Formula & System & Method & Remark & Net Pt growth per cycle (300 °C) [atoms/nm²] & Net Si growth per cycle (300 °C) [atoms/nm²] & Net Pt growth per cycle (400 °C) [atoms/nm²] & Net Si growth per cycle (400 °C) [atoms/nm²] \\
\hline
thermal atomic layer deposition of PtSi from sequential Pt(CH3)2(CO)2 and Si2H6 pulses on the silicon-terminated PtSi(011) surface (lattice parameters b < a < c) & doses: 10 Pa for 2 s then 100 Pa for 10 s, with 5 s purges & a mean-field microkinetic model on r2SCAN+rVV10//rev-vdW-DF2 (worse than guessing on published processes) & this model missed its lab check; growth from the precursor alone may be false; the model has no sink for the precursor's carbon, so any that stays limits growth; saturation is unsure, as dense layers rebuild the surface; unlimited, CVD-like growth from an endless supply of gas, with solid C favoured & 2.5 & 2.5 & 13 & 13 \\